Calculated properties

Ga3GeMg6Si2 in C2 / LDA / energy of formation -0.1 eV per atom
ordered InAs0.2Sb0.8 in I-4 / optPBE-vdW / energy of formation -0.1 eV per atom
BCK in P63/mmc / PBEsol / energy of formation 0.2 eV per atom
KAlSe2 in I-42d / r2SCAN+rVV10 / energy of formation -1.3 eV per atom
IrSb in P63/mmc / LDA / energy of formation -0.2 eV per atom
Ga2MgO4 in Cmcm / WC (remark: doubtful: it includes the strain energy of another functional's geometry) / energy of formation -2.2 eV per atom
AlRu2Sc in Fm-3m / RPA@r2SCAN / energy of formation -0.5 eV per atom
In2Al2AsP3 in P3m1 / PET-OMAD-S (machine-learned potential) / energy of formation -0.3 eV per atom
BaCaPdSr2 in P4/mmm / MACE-MPA-0 (machine-learned potential) / energy of formation -0.3 eV per atom
wurtzite SiGe in P63mc / PET-MAD-S 1.6 (machine-learned potential) / energy of formation 0.0 eV per atom
CsLu2F7 in Cmmm / r²SCAN / energy of formation -4.1 eV per atom
Ga2S5Zn2 in P-3m1 / r2SCAN+D3(BJ) / energy of formation -0.9 eV per atom
Ag2HfTe4Zn in I-42m / HSE06 / energy of formation -0.5 eV per atom
GeNbNi in P-62m / LAK / energy of formation -0.4 eV per atom
MoTaS2Se2 in P-6m2 / RPA@PBEsol (remark: doubtful: it includes the strain energy of another functional's geometry) / energy of formation -1.0 eV per atom
ordered In0.25Ga0.75As0.5Sb0.5 in R3m / revTPSS (remark: doubtful: it includes the strain energy of another functional's geometry) / energy of formation -0.1 eV per atom
Zr2CSi in Pmc21 / PET-MAD-S 1.6 (machine-learned potential) / energy of formation -0.5 eV per atom
GeLiOsTa in F-43m / PBEsol / energy of formation -0.4 eV per atom
ordered Cd0.5Mg0.5S0.25Te0.5Se0.25 in Amm2 / HSE06 / energy of formation -0.9 eV per atom
CaLaSeTe in R3m / PBEsol / energy of formation -1.8 eV per atom
Mg2La2Ag3AuGa2 in C2 / TM (remark: doubtful: the cell isn't fully relaxed) / energy of formation -0.3 eV per atom
Rb2BeO2 in I4/mmm / PBEsol / energy of formation -1.7 eV per atom
Be2CdZn2Te5 in R3m / HSE06 (remark: doubtful: it includes the strain energy of another functional's geometry) / energy of formation -0.5 eV per atom
ordered Mg0.25Cd0.75Se0.25Te0.5S0.25 in Pm / BEEF-vdW / energy of formation -0.7 eV per atom
CsF3Li2 in I4/mmm / PET-MAD-S 1.6 (machine-learned potential) / energy of formation -3.0 eV per atom
AgCuPbSe4Zn in I-4 / PET-OMat-S (machine-learned potential) / energy of formation -0.3 eV per atom
Mo2AlRh in Pmm2 / vdW-DF2 (remark: doubtful: it includes the strain energy of another functional's geometry) / energy of formation -0.1 eV per atom
Ru6ZnGaSn4 in P6/mmm / MACE-MPA-0 (machine-learned potential) / energy of formation 0.1 eV per atom
CaPb4Te5 in I4/mmm / PBEsol / energy of formation -0.6 eV per atom
Cu3La2Ni in Pmm2 / BEEF-vdW / energy of formation -0.3 eV per atom
ordered LaCuSb0.5P0.5 in P-6m2 / PET-OMat-S (machine-learned potential) / energy of formation -0.9 eV per atom
ordered Mg0.25Hg0.375Zn0.375S in P3m1 / optB88-vdW (remark: doubtful: it includes the strain energy of another functional's geometry) / energy of formation -0.8 eV per atom